{"formula": "clean (0001) surface of cobalt", "case": "O atom (bonded to 3 Co of the surface) of the adsorbed product of the step OMe* → O* + CH3* (earlier: OMe is adsorbed alone), coverage 1.19 per nm²", "xc": "PBEsol ΔSCF on r2SCAN+rVV10 geometries", "remark": "not checked against measurements; the product may have lower forms", "core-level O 1s binding-energy shift (relative to O bonded to H and C in gaseous MeOH, after adding the adsorbate-free surface's work function) [eV]": -4.41}
{"formula": "bilayer of H-MoSTe (S-Mo-Te from the bottom) on H-MoSTe (Te-Mo-S from the bottom) midway between AbA BaB and AbA CbC stacking", "case": "sites lettered from the bottom, anions in capitals", "xc": "r2SCAN+rVV10", "remark": "not checked against measurements", "E − E(AbA BaB) [meV per unit cell]": 13.39, "interlayer distance between facing atomic planes [Å]": 3.130}
{"formula": "zinc-blende SiGe", "sg": "F-43m", "case": "P on Si's site next to a vacancy of Si, an ordered alloy, net spin 0 μB at charge +1 and 1 μB at charge 0", "xc": "HISS", "remark": "the same atoms are lower as another defect; the spin is unsure; a lower electronic state was found; such values missed their lab check", "vertical transition energy for radiative electron capture, initial charge state +1 [eV]": 0.95, "vertical excitation energy from the defect level to the CBM, initial charge state 0 [eV]": 1.34, "vertical absorption energy for exciting a valence band electron to the defect at charge +1 [eV]": 0.40}
{"formula": "post-reaction complex for the gas-phase ligand metathesis AlF3 + Ga(CH3)3 → Al(CH3)F2 + Ga(CH3)2F", "case": "singlet", "xc": "ωB97X-D3(BJ)", "d(Ga–F) for the bond formed by the reaction [Å]": 2.01, "Mayer bond order of the Ga–F bond formed in the reaction": 0.39}
{"formula": "gas-phase ion-pair formation e⁻ + Si(nPr)(OMe)3 → Si(nPr)(OMe)2⁺ + OCH3⁻ + e⁻", "xc": "CCSD(T)//ωB97X-D3(BJ)", "remark": "not checked against measurements", "thermodynamic threshold (T = 0 K) [eV]": 9.55}
{"formula": "Ir(hfac)(CO)2 adsorbed on Ir(111) precovered with 11.2 Al per nm²", "case": "1.61 nm² cell, hfac: hexafluoroacetylacetonate", "xc": "rev-vdW-DF2", "remark": "the surface itself rearranges; it may split as it lands; the search may have missed a lower arrangement of the layer", "d_min(Ir–Al), adsorbate Ir to surface Al [Å]": 2.61, "d_min(O–Al), adsorbate O to surface Al [Å]": 1.84, "longest Ir–C bond in the adsorbed species [Å]": 2.32, "longest C–O bond in the adsorbed species [Å]": 1.47, "r_max(C–C), adsorbate-internal bonds [Å]": 1.53, "longest C–F bond in the adsorbed species [Å]": 1.38}
{"formula": "Ba/W co-substituted HfO2 (monoclinic, P21/c) with cation fractions of 3.12% and 3.12%, respectively", "case": "stress-free, one quasi-random Hf30BaWO64 cell", "xc": "LDA", "remark": "not checked against measurements", "total energy relative to the ferroelectric orthorhombic phase (Pca21) [meV per formula unit]": -38.0}
{"formula": "the reaction RuF5* → RuF4* + F* on Ru(0001) precovered with 11.8 F per nm²", "case": "1.02 nm² cell", "xc": "harmonic transition-state theory on optB88-vdW//rev-vdW-DF2", "remark": "the same calculation in rev-vdW-DF2 missed its lab check on clean surfaces' barriers; the barrier may be too high, as the path starts above the reactants' lowest state; may be too fast, as any rise to the separated fragments isn't counted", "log10 of the reactive sticking probability at 300 °C, assuming no blocking by the layer": -10.2}
{"formula": "corundum (aluminum oxide)", "case": "C-Zn pair (CAl–ZnAl), charge -1, spin 1/2, about C1 symmetry, nucleus: C with 3 O at 1.36 to 1.40 Å, part of the defect and with the most spin", "xc": "PBEsol on HSE06 geometries", "¹³C Fermi contact term a [MHz]": 327, "dipolar ¹³C hyperfine coupling constant T (A∥ = a_iso + 2T) [MHz]": 73.2, "integrated spin magnetization in the atom's Voronoi volume [electrons]": 0.623}
{"formula": "ordered Ga0.75Al0.25P", "sg": "P-43m", "case": "Ir substituting for Al (IrAl), an ordered alloy", "xc": "HSE06", "remark": "spin-orbit coupling matters here, and is left out; less sure for a partly filled d or f shell; a charge may not be stable; a lower state may be missing", "(+2/+1) charge transition level above the VBM [eV]": 0.22, "(+2/+1) charge transition level below the CBM [eV]": 2.06}
{"formula": "β-Ga2O3", "sg": "C2/m", "case": "N on O's site next to Sn on Ga's site, in its lowest form at each charge", "xc": "HSE06", "remark": "the supercell may bias an open shell's anisotropy; not checked against measurements", "strain derivative of the defect formation energy, dE_f/dε, for biaxial tension in the (001) plane, q = +1, EF at the VBM [meV/%]": -170, "linear coefficient of E_f(ε) for uniaxial stress in the [100] direction, ε > 0 in tension, charge state +1, εF at the VBM [meV/%]": -37}
{"formula": "La2Si2O7 in the amorphous state", "case": "reaction Si-O + H2S → Si-SH + H-O of one molecule with one Si-O bond, at one typical bond", "xc": "PBE0-D3(BJ) on r2SCAN+rVV10 geometries", "remark": "the same calculation in r2SCAN+rVV10 missed its lab check on reaction energies; a learned potential made the glass; the search is unsure in glasses with a metal; many such bonds gave no path", "ΔrE relative to the infinitely separated molecule and glass, negative if exoergic [eV]": 1.40}